Computed values

| Compound | System | Functional | Remark | Ead (negative values indicate attraction to the surface) [eV] |
|---|---|---|---|---|
| AlCl3 on an a-SiO2 surface with an OH density of 4.1 nm⁻² | undissociated, 0.69 molecules/nm² | ωB97M-V//r²SCAN+rVV10 | the same calculation in r2SCAN+rVV10 missed its lab check; one small patch, and a learned potential made the glass; counts from the monomer, though the vapour can be largely dimers; the surface is metastable, as it has a lower form | -1.76 |